Task: estimate the r²SCAN ΔSCF on r²SCAN+rVV10 geometries result for a Cl atom (bonded to Si, and to Ta of the surface; one of 3 alike) of intact adsorbed SiCl4 on clean c-TaN(100) with a distorted structure (adsorbed at a surface density of 0.65 × 10¹⁴ per cm²) (remark: not checked against measurements; the thin slab distorts; the surface is metastable, as it has a lower form; partly dissociated, with a bond stretched by over 18%; the slab is probably too thin, so it may be 0.4 eV off; at best metastable, as a reacted form is lower).
Answer: core-level Cl 2p3/2 binding-energy shift (relative to Cl bonded to Si in gaseous SiCl4, after adding the adsorbate-free surface's work function) -4.11 eV, initial-state part of the Cl 2p3/2 shift (relative to Cl bonded to Si in gaseous SiCl4, after adding the adsorbate-free surface's work function) -1.40 eV and final-state (screening) part of the Cl 2p3/2 shift (relative to Cl bonded to Si in gaseous SiCl4, after adding the adsorbate-free surface's work function) -2.71 eV

Task: estimate the HSE06 ΔSCF on r²SCAN+rVV10 geometries result for a Cl atom (bonded to Si; Cl-Si 2.03 Å; one of 2 alike) of intact adsorbed Si2Cl6 on bare, unpassivated (001) surface of the monoclinic polymorph of HfO₂ (adsorbed at a surface density of 0.95 × 10¹⁴ per cm²) (remark: not checked against measurements; the surface is metastable, as it has a lower form; at best metastable, as a reacted form is lower).
Answer: core-level Cl 2p3/2 binding-energy shift (relative to Cl bonded to Si in gaseous Si2Cl6) -1.56 eV